Calculated properties

Calculations on an O atom (bonded to 2 Ga and 1 Zn at 1.83 to 1.93 Å) in a-InGaZnO$_4$ at a low density of 5.53 g/cm³ (defect-free, quenched sample 1) with r2SCAN with semicore states (remark: such values missed their lab check; a learned potential made the glass) yield a C_Q(¹⁷O) of 5.57 MHz.